First-principles data

crystal  system  theory  remark  highest filled level relative to the vacuum (on the atom's side) [eV]  lowest empty level relative to the vacuum (on the atom's side) [eV]
Hf single atom on free-standing 1H-phase MoS2 monolayer with one Nb dopant occupying one Mo site  landing site, 81 atoms in the sheet supercell  r²SCAN+rVV10  -  -4.69  -4.05
lone calcium atom on a free-standing one-layer 1H-WS2 membrane with a small pore of two neighbouring missing S columns  landing site, 77 atoms in the sheet supercell  r²SCAN+rVV10  -  -4.83  -4.06
Sb adatom on free-standing single-layer 1H-MoS2 containing three empty S columns about one ring  landing site, 75 atoms in the sheet supercell  r²SCAN+rVV10  -  -5.74  -5.37
single W atom on freestanding monolayer h-BN with a divacancy  landing site, 70 atoms in the sheet supercell  r²SCAN+rVV10  -  -4.25  -3.10
isolated Li atom on a suspended pristine 1T-PtSe2 monolayer  landing site, 48 atoms in the sheet supercell  HSE06+rVV10 on r²SCAN+rVV10 geometries  the spin state depends on the k-mesh  -4.19  -3.88
lone gold atom on a free-standing one-layer 1H-WS2 membrane with a small pore of two neighbouring missing S columns  landing site, 77 atoms in the sheet supercell  HSE06+rVV10 on r²SCAN+rVV10 geometries  -  -5.51  -4.65
one Rh atom on substrate-free monolayer 1H-MoTe2 with one vacant Mo site  landing site, 62 atoms in the sheet supercell  r²SCAN+rVV10  -  -4.73  -4.32
one Ta atom on free-standing monolayer 1H-MoTe2 with one Mo vacancy  where it lands, in a periodic sheet of 62 atoms  r²SCAN+rVV10  -  -4.72  -4.28
single Cr adatom on a free-standing pristine GaS monolayer  landing site, 64 atoms in the sheet supercell  HSE06+rVV10 on r²SCAN+rVV10 geometries  -  -5.45  -3.55
Mn adatom on free-standing single-layer hexagonal BN with a four-atom vacancy (one N plus its three nearest neighbours) whose 6 rim atoms are singly H-terminated  landing site, 74 atoms in the sheet supercell  HSE06+rVV10 on r²SCAN+rVV10 geometries  -  -4.80  -1.75
one Mo atom on free-standing monolayer 1H-MoSe2 with one Mo vacancy  landing site, 80 atoms in the sheet supercell  HSE06+rVV10 on r²SCAN+rVV10 geometries  -  -5.25  -4.24
one Sr atom on free-standing monolayer h-BN with a six-atom hole (one ring)  landing site, 66 atoms in the sheet supercell  r²SCAN+rVV10  -  -4.85  -2.96
one Ni atom on substrate-free monolayer 1H-MoS2 with an isolated O_S point defect in the top S sublayer  where the adatom comes to rest from above, 2D periodic sheet model with 81 atoms  HSE06+rVV10 on r²SCAN+rVV10 geometries  -  -5.94  -4.17
one K atom on a substrate-free 1T-HfSe2 single layer with an isolated Se vacancy in the upper atomic plane of Se  where the adatom comes to rest from above, 2D periodic sheet model with 47 atoms  HSE06+rVV10 on r²SCAN+rVV10 geometries  -  -4.27  -4.02
single Mn atom on freestanding monolayer 1H-MoSe2 with one Mo and three adjacent Se atoms removed from the upper face  where the adatom comes to rest from above, 2D periodic sheet model with 77 atoms  r²SCAN+rVV10  -  -5.35  -4.90
one platinum atom on an unsupported, defect-free monolayer of 1H-MoTe2  landing site, 63 atoms in the sheet supercell  r²SCAN+rVV10  -  -5.03  -3.86
isolated Y atom on a suspended pristine 1T-HfSe2 monolayer  landing site, 48 atoms in the sheet supercell  r²SCAN+rVV10  the spin state depends on the k-mesh  -4.09  -3.89
Cs adatom on free-standing 1H-MoS2 monolayer with a MoS_6 vacancy, one Mo removed with all six nearest S  landing site, 74 atoms in the sheet supercell  HSE06+rVV10 on r²SCAN+rVV10 geometries  -  -5.26  -4.52
Ir on free-standing pristine 1L 1H-WSe2 under +2% biaxial strain (tensile)  landing site, 81 atoms in the sheet supercell  HSE06+rVV10 on r²SCAN+rVV10 geometries  -  -5.28  -4.24
one Co atom on substrate-free monolayer 1H-MoSe2 with one vacant Mo site  landing site, 80 atoms in the sheet supercell  r²SCAN+rVV10  -  -5.13  -4.67
Pd adatom on a free-standing 1T-PtSe2 monolayer with a nearest-neighbour Se divacancy across the layer, one vacancy in the top and one in the bottom face  landing site, 46 atoms in the sheet supercell  r²SCAN+rVV10  -  -5.51  -4.64
one Pd atom on substrate-free monolayer 1H-WSe2 with one vacant W site  where the adatom comes to rest from above, 2D periodic sheet model with 80 atoms  r²SCAN+rVV10  -  -4.95  -4.37
isolated Hf atom on suspended pristine bilayer SiO2 (hexagonal)  landing site, 84 atoms in the sheet supercell  HSE06+rVV10 on r²SCAN+rVV10 geometries  -  -5.67  -4.21
one molybdenum atom on an unsupported, defect-free monolayer of 1H-WS2  landing site, 81 atoms in the sheet supercell  HSE06+rVV10 on r²SCAN+rVV10 geometries  -  -4.28  -3.79